3-atom Sn cluster on Si(100)-(2×1):H with one H on each dimer atom, lowest form found, unreacted with the surface by PBEsol (remark: the same calculation in r2SCAN+rVV10 missed its lab check; rests on an intact structure that is metastable against reacting with the surface; the program warned about an electronic state; the heaped form may be barely stable, or a saddle) => per-atom atomisation energy of the adsorbed cluster into gas-phase atoms, leaving the clean slab 2.38 eV
2-atom Mn cluster on TiN(111) capped by 1 ML F occupying the N sites of the following layer, lowest form found, unreacted with the surface by RPBE (remark: the same calculation in r2SCAN+rVV10 missed its lab check; an idealized termination) => per-atom atomisation energy of the adsorbed cluster into gas-phase atoms, leaving the clean slab 0.49 eV
1T-PtSe2-monolayer-supported Sb6 cluster, lowest form found, unreacted with the surface by rev-vdW-DF2 (remark: the same calculation in r2SCAN+rVV10 missed its lab check) => per-atom atomisation energy of the adsorbed cluster into gas-phase atoms, leaving the clean slab 2.56 eV, E_4 + E_2 − E_N (adsorbed clusters, N the total number of atoms) 1.18 eV, E_3 + E_3 − E_N (adsorbed clusters, N the total number of atoms) 1.84 eV
SiO2(101)-supported Ag_4 (α-cristobalite phase, 2.4 –OSiMe3 and 2.4 –OH per nm² of surface), lowest form found, unreacted with the surface by HSE06+D3(BJ)//r²SCAN+rVV10 (remark: the same calculation in r2SCAN+rVV10 missed its lab check; may include a change of the surface itself; an atom lies within the surface) => per-atom atomisation energy of the adsorbed cluster into gas-phase atoms, leaving the clean slab 1.45 eV, E_2 + E_2 − E_N (adsorbed clusters, N the total number of atoms) 0.82 eV
a 6-atom In cluster on bare C54-TiSi2(001), lowest form found, unreacted with the surface by PBEsol (remark: the same calculation in r2SCAN+rVV10 missed its lab check; the thin slab distorts; the surface is metastable, as it has a lower form) => per-atom atomisation energy of the adsorbed cluster into gas-phase atoms, leaving the clean slab 2.94 eV
Bi_5 on clean Ge(100)-p(2×2) with buckled dimers, lowest form found, unreacted with the surface by r²SCAN+rVV10 (remark: this method missed its lab check) => per-atom atomisation energy of the adsorbed cluster into gas-phase atoms, leaving the clean slab 2.84 eV, E_3 + E_2 − E_N (adsorbed clusters, N the total number of atoms) -0.09 eV
a 4-atom Al cluster on monolayer 1T-HfS2, lowest form found, unreacted with the surface by HSE06+D3(BJ)//r²SCAN+rVV10 (remark: the same calculation in r2SCAN+rVV10 missed its lab check) => per-atom atomisation energy of the adsorbed cluster into gas-phase atoms, leaving the clean slab 2.48 eV, E_2 + E_2 − E_N (adsorbed clusters, N the total number of atoms) 0.52 eV
a 4-atom Nb cluster on β-Si3N4(10-10) with 4.5 NH2 and 4.5 NH per nm², lowest form found, unreacted with the surface by rev-vdW-DF2 (remark: the same calculation in r2SCAN+rVV10 missed its lab check; rests on an intact structure that is metastable against reacting with the surface; the program warned about an electronic state) => per-atom atomisation energy of the adsorbed cluster into gas-phase atoms, leaving the clean slab 4.52 eV
Sn_2/ZrN(100) (clean surface), lowest form found, unreacted with the surface by PBEsol (remark: the same calculation in r2SCAN+rVV10 missed its lab check; the program warned about an electronic state) => per-atom atomisation energy of the adsorbed cluster into gas-phase atoms, leaving the clean slab 3.72 eV
supported Nb_3 cluster on hydroxylated α-Al2O3(0001) at a bridging-OH density of 15.3 nm⁻², lowest form found, unreacted with the surface by PBEsol (remark: the same calculation in r2SCAN+rVV10 missed its lab check; may include a change of the surface itself; rests on an intact structure that is metastable against reacting with the surface; the program warned about an electronic state) => per-atom atomisation energy of the adsorbed cluster into gas-phase atoms, leaving the clean slab 4.13 eV